Within r²SCAN, Ba$_6$W$_3$O$_{14}$ [P3] is found to have a DOS within ~0.4 eV of E$_F$ of 0.603 states/eV per atom. Within GGA-PBEsol, PdFe$_5$B$_2$ [Immm] is found to have an aggregate compressional wave velocity V$_P$ of 6.293 km s⁻¹, an isotropic aggregate V$_S$ of 3.163 km s⁻¹ and a Θ$_D$ (elastic) of 486.5 K. Within GGA-PBEsol, Ir$_2$Co$_2$PdAl$_5$ [C2/m] is found to have a volume of 12.9 Å^3/atom. Within HSE, Na$_2$PbGe$_2$Te$_4$ [C2/m] is found to have a calculated band-gap energy of 0.96 eV. Cu$_2$RhAl$_3$ [P4/mmm] (lattice parameters set to Ru$_2$RhAl$_3$ values) was studied in GGA-PBEsol, where its calculated band-gap energy equals 0.00 eV. C$_7$H$_5$P [Pc] was studied in HSE06+D3, where its mass per unit volume equals 1.235 g/cm³, its mean nearest-neighbour (NN) spacing equals 1.163 Å, its a equals 4.029 Å, its b-axis length equals 5.758 Å, its c-axis length equals 14.00 Å and its cell angle beta (conventional cell) equals 95.73 deg. LiNbIrTl [F$\bar{4}$3m] was studied in HSE, where its volume equals 16.0 Å^3/atom. C$_{12}$H$_4$F$_4$Cl$_2$O$_2$ [P$\bar{1}$] was studied in HSE06+D3(BJ) (remark: doubtful), where its electron band mass equals 2.37 mₑ. Within MS1, BaAl$_2$ZrO$_6$ [R32] (lattice parameters set to BaAl$_2$TiO$_6$ values) is found to have an electron band mass of 1.55 mₑ. Within r2SCANh, HoSCl [Pmmn] (at 2 GPa) is found to have a calculated band-gap energy of 2.55 eV. SrSc$_2$FeO$_6$ [R$\bar{3}$] was studied in GGA-PBEsol, where its DOS within ~0.2 eV of E$_F$ equals 0.557 states/eV per atom, its spin polarization ratio near the Fermi energy equals -100 % and its largest atomic spin magnetic moment equals 1.707 μ_B. Within OFR2, Cs$_2$AgRhCl$_6$ [Fm$\bar{3}$m] (lattice parameters set to Rb$_2$AgRhCl$_6$ values) is found to have an orientationally averaged effective hole mass (harmonic average) of 2.821 mₑ. Lu$_2$CCl$_2$ [R$\bar{3}$m] ([1$\bar{1}$00] axis strained uniaxially by -1%) was studied in HSE06+D3(BJ), where its calculated minimum direct energy gap equals 1.820 eV. Within r²SCAN, CrRuFe$_2$P$_4$ [Pm] is found to have a mass per unit volume of 6.678 g/cm³, a mean nearest-neighbour (NN) spacing of 2.261 Å, an a of 5.283 Å, a b-axis length of 3.095 Å, a c-axis length of 5.909 Å and a cell angle beta (conventional cell) of 90.08 deg. Within rev-vdW-DF2, HgI [Pm$\bar{3}$m] (external pressure of 0.5 GPa) is found to have a DOS within ~0.2 eV of E$_F$ of 0.336 states/eV per atom, an average band velocity magnitude at E$_F$ of 8.464 10⁵ m/s and a H − H(I4/mmm) of 213.7 meV atom⁻¹. NpSi [P2$_1$/m] (+4.5% biaxial (100) strain at constant perpendicular cell length) was studied in LDA, where its magnetic moment equals 0.00 μ_B/atom.